An O atom (bonded to 2 In and 2 Zn; 2.50 Å from the defect) at an O vacancy holding two H (charge +2; as one H on metal and a hydroxyl; the missing O was bonded to 3 In and 1 Zn; nearest metals Zn at 1.7 Å, In at 2.0 Å, In at 2.6 Å, In at 3.0 Å and In at 3.6 Å) in In-Zn-O in the amorphous phase (In:Zn at. ratio 1:3) was studied in DFT-r2SCAN (remark: such values missed their lab check; a learned potential made the glass), where its electric quadrupole coupling constant C_Q of the O-17 nucleus equals -2.59 MHz and its quadrupolar asymmetry parameter ηQ equals 0.63.
An O atom (bonded to 3 Ga; 2.48 Å from the defect) at an O vacancy (charge 0; the missing O was bonded to 2 In and 1 Ga; nearest metals Ga at 1.5 Å, In at 2.4 Å, In at 2.5 Å, Zn at 2.9 Å and Ga at 2.9 Å) in a-InGaZnO (In:Ga:Zn = 2:3:1) was studied in DFT-r2SCAN (remark: such values missed their lab check; a learned potential made the glass), where its electric quadrupole coupling constant C_Q of the O-17 nucleus equals 6.08 MHz and its quadrupolar asymmetry parameter ηQ equals 0.28.
An O atom (bonded to 3 Ga; 3.64 Å from the defect) at an O vacancy holding two H (charge +2; as one H on metal and a hydroxyl; the missing O was bonded to 2 Ga and 1 Zn; nearest metals Ga at 1.8 Å, Ga at 2.1 Å, Zn at 2.5 Å, Ga at 2.9 Å and Ga at 3.1 Å) in Ga-Zn-O in the amorphous phase (Ga:Zn at. ratio 5:1) was studied in HSE06 on r²SCAN geometries (remark: such values missed their lab check; a learned potential made the glass), where its electric quadrupole coupling constant C_Q of the O-17 nucleus equals 5.68 MHz.
Within DFT-r2SCAN, an O atom (bonded to 4 In; to 3 In without the defect; 1.98 Å from the defect) at interstitial H (charge -1; as a hydroxyl; nearest metals Ga at 2.4 Å, In at 2.5 Å, In at 2.7 Å, In at 2.9 Å and In at 3.0 Å) in In-Ga-O in the amorphous phase (In:Ga at. ratio 2:1) (remark: such values missed their lab check; a learned potential made the glass; the structure isn't a minimum in HSE06; it may ionize in a larger cell; metals trap two of the electrons, and in HSE06 such forms are almost never as stable as charge +1) is found to have an electric quadrupole coupling constant C_Q of the O-17 nucleus of 3.37 MHz and a quadrupolar asymmetry parameter ηQ of 0.54.